Simulation summary

Task: estimate the DD-PBE0 on HSE06 geometries result for the titanium–nitrogen complex (TiSi–NC) in 4H-silicon carbide (4H polytype, charge 0, spin 1/2, on the hexagonal site of C and the quasi-cubic site of Si, about Cs symmetry, nucleus: Si with 4 C at 1.85 to 1.91 Å, 3.22 Å from the atom with the most spin, mean of 2 alike) (remark: the isotropic part lacks core polarization).
Answer: isotropic ²⁹Si hyperfine coupling a -11.9 MHz and axial ²⁹Si hyperfine coupling b (A∥ = a + 2b) -0.64 MHz